formula  space group  case  theory  theoretical band gap [eV]
Fe4Pd5(100) slab  I4/mmm  8.0 Å film  HSE06  0.0